Crystal; Space group; Theory; Result
Ti₄Cu₃; P6/mmm; DFT (r2SCAN); "elastic constant C33 209.7 GPa; elastic constant C44 54.76 GPa; Poisson's ratio (Hill average) 0.332; longitudinal speed of sound in a polycrystal 5.732 km/s; transverse speed of sound in a polycrystal 2.875 km/s; elastic Debye temperature 394.5 K"
tetragonal SrCuO₂; -; N12; "elastic constant C33 175.7 GPa; elastic constant C44 50.86 GPa; Poisson's ratio (Hill average) 0.259; longitudinal speed of sound in a polycrystal 5.994 km/s; transverse speed of sound in a polycrystal 3.420 km/s; elastic Debye temperature 481.1 K"
RuIrO₄; I4₁md; DFT (r2SCAN); "elastic constant C33 633.8 GPa; elastic constant C44 119.2 GPa; Poisson's ratio (Hill average) 0.336; longitudinal speed of sound in a polycrystal 6.810 km/s; transverse speed of sound in a polycrystal 3.385 km/s; elastic Debye temperature 516.5 K"
VPd₂Cu; P4/mmm; DFT (PBEsol); "elastic constant C33 267.6 GPa; elastic constant C44 111.9 GPa; Poisson's ratio (Hill average) 0.320; longitudinal speed of sound in a polycrystal 5.510 km/s; transverse speed of sound in a polycrystal 2.836 km/s; elastic Debye temperature 398.8 K"
MgRh₄Ge₆; I-42m; DFT (PBEsol); "elastic constant C33 263.6 GPa; elastic constant C44 71.70 GPa; Poisson's ratio (Hill average) 0.297; longitudinal speed of sound in a polycrystal 5.517 km/s; transverse speed of sound in a polycrystal 2.966 km/s; elastic Debye temperature 384.4 K"
Y₃Ag₂In; P4/mmm; DFT (PBEsol); "elastic constant C33 98.12 GPa; elastic constant C44 41.04 GPa; Poisson's ratio (Hill average) 0.319; longitudinal speed of sound in a polycrystal 3.996 km/s; transverse speed of sound in a polycrystal 2.059 km/s; elastic Debye temperature 238.4 K"
Fe₁₁Co; P-6m2; DFT (PBEsol); "elastic constant C33 664.9 GPa; elastic constant C44 177.0 GPa; Poisson's ratio (Hill average) 0.245"
Zr4WGe3; I4/mcm; DFT (PBEsol); "elastic constant C33 300.7 GPa; elastic constant C44 50.94 GPa; highest zone-centre vibration of the computed cell 271.3 cm⁻¹; Poisson's ratio (Hill average) 0.284; longitudinal speed of sound in a polycrystal 5.447 km/s; transverse speed of sound in a polycrystal 2.991 km/s"
SrCa3Mg4; P4/mmm; DFT (PBEsol); "elastic constant C33 34.05 GPa; elastic constant C44 23.91 GPa; Poisson's ratio (Hill average) 0.255"
Ru₃Rh; P-6m2; hybrid DFT (HSE06); "elastic constant C33 686.1 GPa; elastic constant C44 165.8 GPa; Poisson's ratio (Hill average) 0.267"
CaRuSn; P4/nmm; DFT (PBEsol); "elastic constant C33 87.98 GPa; elastic constant C44 18.26 GPa; Poisson's ratio (Hill average) 0.282; longitudinal speed of sound in a polycrystal 4.016 km/s; transverse speed of sound in a polycrystal 2.213 km/s; elastic Debye temperature 257.7 K"
La₃P₂; R-3m; DFT (PBEsol); "elastic constant C33 56.89 GPa; elastic constant C44 0.99 GPa; Poisson's ratio (Hill average) 0.391"
Fr₂WOCl₅; I4mm; DFT (PBEsol); "elastic constant C33 19.26 GPa; elastic constant C44 7.07 GPa; Poisson's ratio (Hill average) 0.283; longitudinal speed of sound in a polycrystal 1.927 km/s; transverse speed of sound in a polycrystal 1.060 km/s; elastic Debye temperature 113.2 K"
LaV6Sn6; P6/mmm; DFT (PBEsol); "elastic constant C33 276.7 GPa; elastic constant C44 84.61 GPa; Poisson's ratio (Hill average) 0.226; longitudinal speed of sound in a polycrystal 5.534 km/s; transverse speed of sound in a polycrystal 3.295 km/s; elastic Debye temperature 410.9 K"
CaIn₂Ge₂; P-3m1; DFT (PBEsol); "elastic constant C33 71.62 GPa; elastic constant C44 25.38 GPa; Poisson's ratio (Hill average) 0.268; longitudinal speed of sound in a polycrystal 3.910 km/s; transverse speed of sound in a polycrystal 2.202 km/s; elastic Debye temperature 251.4 K"
Cs₃Rb₂CuBi₂; R-3m; DFT (PBEsol); "elastic constant C33 34.44 GPa; elastic constant C44 3.69 GPa; highest zone-centre vibration of the computed cell 210.4 cm⁻¹; Poisson's ratio (Hill average) 0.304; longitudinal speed of sound in a polycrystal 2.045 km/s; transverse speed of sound in a polycrystal 1.084 km/s"